Simulation summary

krypton (Kr) in P6$_{3}$/mmc, at 8 GPa | rev-vdW-DF2 | relative enthalpy ΔH vs. the face-centered cubic structure: -0.21 meV/atom